{"formula": "ordered Sc0.25In0.5Al0.25N", "sg": "Cmmm", "xc": "LDA", "Debye temperature from elastic constants [K]": 636.8}
{"formula": "PtCuAl intermetallic", "sg": "P3m1", "xc": "r²SCAN", "Debye temperature from elastic constants [K]": 313.3}
{"formula": "chalcopyrite LiGaTe2", "sg": "I-42d", "xc": "GGA-PBEsol", "Debye temperature from elastic constants [K]": 175.6}
{"formula": "KN3 (potassium nitride)", "sg": "R-3m", "xc": "GGA-PBEsol", "Debye temperature from elastic constants [K]": 207.6}